| compound | space group | functional | resistivity–mean free path product along the worst axis [×10⁻¹⁶ Ω m²] |
|---|---|---|---|
| PdAgAu$_4$ | C2/m | r²SCAN | 12.4 |
| BaBi$_2$O$_5$ | Cmcm | r²SCAN | 945 |
| YZrTi | Pmmn | r²SCAN | 126 |
| Nb$_{13}$W$_3$ | Amm2 | r²SCAN | 5.67 |
| Y2Mg3Zn3 | R3m | r²SCAN | 16.9 |
| La$_6$RuGa$_3$ | P2$_1$/c | r²SCAN | 43.1 |
| CoTaTe$_4$ | Pmn2$_1$ | r2SCAN+rVV10 | 280 |
| Sc2HfGa9 | P4/mmm | r²SCAN | 12.5 |
| Cu$_2$Ge$_2$As$_3$P | C2 | r²SCAN | 17.5 |
| Sr$_3$LaY$_2$Te$_6$ | C2/m | r2SCAN+rVV10 | 33.3 |
| SrZn$_6$ | Pnma | r²SCAN | 36.5 |
| Ag$_3$Zr$_3$S$_8$ | R$\bar{3}$m | r²SCAN | 54.4 |